DFT results

AlV4Te8 (F-43m); DFT-HSE06; calculated minimum direct band gap: 0.54 eV
GeSbTe (Pnna); DFT-HSE06; calculated minimum direct band gap: 1.19 eV; calculated band gap including spin-orbit coupling: 1.05 eV; calculated smallest direct gap including spin–orbit coupling (SOC): 1.13 eV
Cs2CoP4O12 (P21/c, No. 14); DFT-HSE06; calculated minimum direct band gap: 5.06 eV
PtSO4 (Ibam); DFT-HSE06; calculated minimum direct band gap: 3.17 eV; calculated band gap including spin-orbit coupling: 3.09 eV; calculated smallest direct gap including spin–orbit coupling (SOC): 3.15 eV
RbTl2Ni2F7 (I4/mmm, No. 139); DFT-HSE06; calculated minimum direct band gap: 4.95 eV; calculated band gap including spin-orbit coupling: 4.79 eV
Tl2HgBr2Cl2 (C2/m, No. 12); DFT-HSE06; calculated minimum direct band gap: 2.55 eV; calculated band gap including spin-orbit coupling: 2.45 eV; calculated smallest direct gap including spin–orbit coupling (SOC): 2.48 eV
Li8IrO6 (R-3, No. 148); GW (G0W0 from HSE06); calculated minimum direct band gap: 2.63 eV; QP renormalization factor Z_VBM: 0.78; quasiparticle renormalization factor Z at the CBM: 0.78
NaCeCl4 (P-1, No. 2); r2SCAN+U; calculated minimum direct band gap: 1.96 eV
LiNpVO6 (P-1); DFT-HSE06; calculated minimum direct band gap: 3.63 eV
Fr2YInBr6 (Fm-3m, No. 225); DFT-HSE06; calculated minimum direct band gap: 3.50 eV; calculated band gap including spin-orbit coupling: 3.47 eV; calculated smallest direct gap including spin–orbit coupling (SOC): 3.47 eV
Ba4Gd2Cd3S10 (Cmc21); DFT-HSE06; calculated minimum direct band gap: 2.83 eV
CsScP2Se3S4 (C2, No. 5); DFT-HSE06; calculated minimum direct band gap: 2.64 eV; calculated band gap including spin-orbit coupling: 2.62 eV